Calculated properties

Crystal, Space group, System, Functional, Remark, Result
MnCoPtNi, #47, "+4.5% biaxial strain in the (001) plane, other dimensions held", DFT-LDA, -, N(E) within ~0.2 eV of EF 1.339 states/eV per atom; ⟨vF⟩ 2.390 10⁵ m/s; spin polarisation in the vicinity of the Fermi level 20.92 %; highest spin moment of any atom 2.833 Bohr magnetons
Hf₂TiC₃, #164, -, optB88-vdW, -, N(E) within ~0.2 eV of EF 0.143 states/eV per atom
ordered W₀.₇₅Mo₀.₂₅C, #38, -, LAK, -, N(E) within ~0.2 eV of EF 0.134 states/eV per atom
GaVC₂, #156, +3% uniaxial strain along [0001], DFT (PBE), doubtful, N(E) within ~0.2 eV of EF 0.275 states/eV per atom
MnAl₃, #221, -, BLYP, -, N(E) within ~0.2 eV of EF 0.605 states/eV per atom; ⟨vF⟩ 4.140 10⁵ m/s; spin polarisation in the vicinity of the Fermi level -28.69 %; highest spin moment of any atom 2.254 Bohr magnetons
ordered MnTe₀.₇₅Se₀.₂₅, #221, on the lattice of Ca4Te3Se, DFT (PBE), -, N(E) within ~0.2 eV of EF 0.165 states/eV per atom; spin polarisation in the vicinity of the Fermi level 77.42 %; highest spin moment of any atom 4.454 Bohr magnetons
RuZrTiN₃, #156, on the lattice of HfZrTiN3, LAK, -, N(E) within ~0.2 eV of EF 0.451 states/eV per atom
TiCoSi, #189, -4.5% biaxial strain in the (0001) plane, SCAN, -, N(E) within ~0.2 eV of EF 0.484 states/eV per atom